a-In2O3, O atom (bonded to 4 In; 3.78 Å from the defect) at an O vacancy (charge 0; the missing O was bonded to 4 In; nearest metals In at 1.9 Å, In at 2.1 Å, In at 2.3 Å, In at 2.8 Å and In at 3.9 Å)
functional: HSE06 on r2SCAN geometries
remark: such values missed their lab check; a learned potential made the glass; the structure isn't a minimum in HSE06; it may ionize in a larger cell
quadrupole coupling C_Q of ¹⁷O: -2.12 MHz

amorphous oxide of Ga and Zn in the atomic ratio 5:1, O atom (bonded to 3 Ga at 1.88 to 1.91 Å), quenched, defect-free, sample ID 5
functional: LAK on r2SCAN geometries
remark: such values missed their lab check; a learned potential made the glass
quadrupole coupling C_Q of ¹⁷O: 5.60 MHz

a-Ga2O3, O atom (bonded to 3 Ga; 3.29 Å from the defect) at an O vacancy holding one H (charge -1; as H on metal; the missing O was bonded to 3 Ga; nearest metals Ga at 1.4 Å, Ga at 1.7 Å, Ga at 2.1 Å, Ga at 3.1 Å and Ga at 3.5 Å)
functional: LAK on r2SCAN geometries
remark: such values missed their lab check; a learned potential made the glass; metals trap two of the electrons
quadrupole coupling C_Q of ¹⁷O: 4.77 MHz

amorphous oxide of In and Ga in the atomic ratio 1:2, O atom (bonded to 3 Ga at 1.84 to 1.96 Å), quenched, defect-free, sample ID 6
functional: LAK on r2SCAN geometries
remark: such values missed their lab check; a learned potential made the glass
quadrupole coupling C_Q of ¹⁷O: 5.66 MHz

amorphous In-Ga-Zn oxide (In:Ga:Zn = 2:3:1), O atom (neighbours Ga at 1.83 Å (which has 4 O), In at 2.12 Å (4 O), In at 2.13 Å (4 O); 2.69 Å from the defect) at an O vacancy (charge 0; the missing O was bonded to 3 In; nearest metals In at 1.4 Å, In at 2.1 Å, In at 2.2 Å, Ga at 3.1 Å and Zn at 3.3 Å)
functional: DFT (r2SCAN)
remark: such values missed their lab check; a learned potential made the glass
quadrupole coupling C_Q of ¹⁷O: 5.36 MHz
field-gradient asymmetry η: 0.60

In-Ga-Zn oxide (amorphous, 1:3:6 metal atomic ratio), O atom (bonded to 1 Ga and 2 Zn at 1.82 to 1.92 Å), quenched, defect-free, sample ID 7
functional: r2SCAN with semicore states
remark: such values missed their lab check; a learned potential made the glass
quadrupole coupling C_Q of ¹⁷O: 5.33 MHz

amorphous In-Ga oxide (In:Ga = 1:1), O atom (bonded to 2 In and 1 Ga at 1.85 to 2.13 Å) (the lower in coupling of 2 such), defect-free, quenched sample 8
functional: LAK on r2SCAN geometries
remark: such values missed their lab check; a learned potential made the glass
quadrupole coupling C_Q of ¹⁷O: 4.38 MHz

amorphous oxide of Ga and Zn in the atomic ratio 1:2, O atom (bonded to 1 Ga and 3 Zn; 3.93 Å from the defect) at an O vacancy holding two H (charge +2; as one H on metal and a hydroxyl; the missing O was bonded to 1 Ga and 3 Zn; nearest metals Zn at 1.7 Å, Zn at 2.0 Å, Zn at 2.9 Å, Ga at 3.0 Å and Zn at 3.1 Å)
functional: DFT (r2SCAN)
remark: such values missed their lab check; a learned potential made the glass; includes a lasting rearrangement of the glass
quadrupole coupling C_Q of ¹⁷O: -2.89 MHz
field-gradient asymmetry η: 0.59